{"compound": "clean GaN(10-10) surface", "system": "ordered monolayer of the alcohol C10H5F17O (R-OH → RO* + H*, R = 1H,1H,2H,2H-perfluorodecyl, H* on a surface anion), 2-molecule cell, 2.43 molecules/nm²", "method": "r2SCAN+rVV10 on rev-vdW-DF2 geometries", "remark": "this kind of calculation missed its lab check; such changes were mostly too negative", "change in work function on coating (the step in the vacuum level, with no band bending) [eV]": -0.05}
{"compound": "WO3(001) (monoclinic, clean surface)", "system": "ordered monolayer of the phosphonic acid C6H2F5O3P (R-PO(OH)2 → RPO3H* + H*, R = pentafluorophenyl, H* on a surface anion), 1-molecule cell, 1.84 molecules/nm²", "method": "optB88-vdW on rev-vdW-DF2 geometries", "remark": "this kind of calculation missed its lab check; such changes were mostly too negative; protons moved, so the layer isn't quite the equation's product", "change in work function on coating (the step in the vacuum level, with no band bending) [eV]": -0.76}